With N12, we obtain for tetragonal Cs2MnF4 (cesium tetrafluoromanganate(II)) (I4/mmm) a calculated Eg of 1.4 eV.
With DFT-LDA, we obtain for monoclinic Mo3 Nb1 Ta1 Ti1 (P2/m) a N(E) within ~0.4 eV of EF of 0.983 states/eV per atom.
With PET-OMat-S (machine-learned potential), we obtain for cubic Mn4 Pt1 Rh1 (F-43m) (remark: not the ground state; without LO-TO splitting) a top zone-centre optical mode of 273 1/cm.
Calculations on Fe5Si (P-3m1) (+0.5% biaxial strain in the (0001) plane) with WC yield a N(E) within ~0.2 eV of EF of 0.742 states/eV per atom, a spin polarization P close to the Fermi level of -22.63 %, a maximum atom-resolved spin moment of 2.374 μ_B, a strain energy of 0.682 meV per atom and a mean biaxial stress (tension positive) of 2.315 GPa.
With rVV10, we obtain for C2H4Se2 (Pna21) a hole conductivity effective mass (directional harmonic mean) of 2.280 m0.
Calculations on monoclinic Co1 Ni1 Si2 (P21) (+3.6% biaxial strain parallel to (010)) with DFT (PBEsol) yield a volume of 11 Å3/atom.
Calculations on triclinic F2 Ni1 S1 Se5 (P1) with HSE03 yield a calculated minimum direct band gap of 2.024 eV.
With DFT (r2SCAN), we obtain for monoclinic Al1 F10 Ga1 Na4 (C2/m) (strained +3.6% in shear between [100] and [010]) a strong-absorption onset (α = 10 μm⁻¹) of 7.969 eV, an optical reflectivity at a wavelength of 589 nm of 2.089 %, a n(589 nm) of 1.338, an imaginary part of the refractive index at 589 nm of 0.000, a n(193 nm) of 1.427 and an imaginary part of the refractive index at 193 nm of 0.000.
With optB88-vdW, we obtain for tetragonal Hf3 Mn2 Pd1 (P4/mmm) a N(E) within ~0.2 eV of EF of 0.452 states/eV per atom.
Calculations on D1a WNi4 with RPA@r²SCAN (remark: doubtful: it includes the strain energy of another functional's geometry) yield a ΔHf of 0.0 eV atom⁻¹.
Calculations on monoclinic Ag1 Au4 Hf1 (C2/m) with DFT (r2SCAN) (remark: doubtful: it relaxed to a cell whose proportions differ from the given one's by over 8%) yield a volume of 18 Å3/atom.
With DFT (r2SCAN), we obtain for monoclinic Cd2 Pd2 Pt1 S8 (C2/m) (remark: doubtful) an effective mass of electrons of 0.67 m0.
With DFT (PBEsol), we obtain for orthorhombic Al1 Mo5 (Cmmm) a volume of 15 Å3/atom.
Calculations on cubic Ir1 Pd3 (Pm-3m) with DFT (r2SCAN) yield a volume of 15 Å3/atom.
Calculations on In4BiS3 (I4/mmm) (at 1.5 GPa) with DFT (r2SCAN) yield a volume of 24 Å3/atom.
Calculations on tetragonal Cd2 Se1 Te1 (P4/nmm) with DFT-LDA yield a N(E) within ~0.2 eV of EF of 0.334 states/eV per atom.